First-principles data

GaAuY [P63/mmc, hexagonal] / MACE-MPA-0 (machine-learned potential) / polycrystalline shear modulus in the Voigt-Reuss-Hill approximation: 41.95 GPa / VRH-averaged elastic modulus E: 107.6 GPa / Poisson's ratio (Voigt–Reuss–Hill average): 0.283 / aggregate compressional wave velocity V_P: 3.860 km s⁻¹ / polycrystalline transverse sound velocity: 2.125 km s⁻¹ / Debye characteristic temperature from elastic data: 254.8 K
Hg4BeS4Te [R3m, rhombohedral] / HSEsol / volume per atom: 24 A^3/atom
NaCuC2 [P4/mmm] / HISS+SOC / incompressibility: 44 GPa
K2InTlI6 [R3] / HSE06 / calculated E_g^dir: 2.401 eV
Mo2WSe2Te4 [P3m1, trigonal] / LDA / calculated energy gap: 0.7 eV
MgCuAl [Imma] / WC / calculated energy gap: 0.0 eV
GePtS2Se2 [Imm2, orthorhombic] / r2SCAN (remark: without LO-TO splitting) / top zone-centre optical mode: 339 cm^-1
InCu2Ta [Fm-3m, cubic], under biaxial strain of +1% in the (110) plane / vdW-DF3-opt1 / density of states within about 0.2 eV of the Fermi energy: 0.505 states/eV per atom / mean carrier speed at the Fermi energy: 3.452 10⁵ m/s
Cu3Mg2S4Te [R3m, rhombohedral], -1.5% [0001] uniaxial strain / r2SCAN (remark: without LO-TO splitting) / top zone-centre optical mode: 408 cm^-1
Sr2SbSnBi [P21/m, monoclinic] / PBEsol / polycrystalline shear modulus in the Voigt-Reuss-Hill approximation: 9.56 GPa / VRH-averaged elastic modulus E: 25.84 GPa / Poisson's ratio (Voigt–Reuss–Hill average): 0.351 / aggregate compressional wave velocity V_P: 2.687 km s⁻¹ / polycrystalline transverse sound velocity: 1.287 km s⁻¹ / Debye characteristic temperature from elastic data: 130.5 K
Ba3SiO5 [I4/mcm] / r²SCAN+D3(BJ) / calculated energy gap: 4.0 eV
Fe2Y2CSi2 [C2/m, monoclinic], pressure: 1.5 GPa / PET-OMat-S (machine-learned potential) / volume per atom: 15 A^3/atom